Compound & Symmetry & System & Functional & Result \\
\hline
TlSe-type In$_{0.5}$Ga$_{0.5}$Se & - & (001) plane strained biaxially by +3.6% & HSEsol+SOC & volume 26.3 A^3/atom \\
Na2ZnSnSe4 & I-42m & I-42m order with 33% unlike pairs & SOGGA & volume 22.4 A^3/atom \\
tetragonal RbNa$_2$AgO$_2$ (rubidium sodium silver oxide) & I4/mmm & - & MACE-MPA-0 (machine-learned potential) & bulk modulus 33 GPa \\
monoclinic C$_{13}$H$_{11}$Br$_2$N$_2$Sb & Cm & - & r2SCAN meta-GGA & lowest Γ-point phonon frequency excluding acoustic modes (imaginary reported as negative) 40.58 1/cm; mean electronic dielectric constant ε$_∞$ 3.227; direction-averaged n(0) 1.796 \\
C16H4Cl4N4 & P-1 & +0.5% biaxial strain in the (010) plane & PBEsol0 & calculated direct band gap 2.975 eV \\
Co$_7$Nb$_6$ μ phase & - & uniaxial [0001] strain of -1% & DFT (PBEsol) & unit-cell edge length a 4.822 Å; cell parameter along the c axis 25.42 Å; crystal density 9.439 g/cc; average nearest-neighbor distance ⟨d$_{NN}$⟩ 2.486 Å; minimum first-shell coordination distance d$_{min}$ of Nb 2.582 Å; maximum distance from Nb to its first-shell neighbors 3.081 Å \\
monoclinic TaTiS$_2$Se$_2$ & C2/m & - & rev-vdW-DF2 & volume 20.4 A^3/atom \\
rhombohedral PbHgSTe & R3m & - & HSE06 hybrid DFT & volume 35.4 A^3/atom \\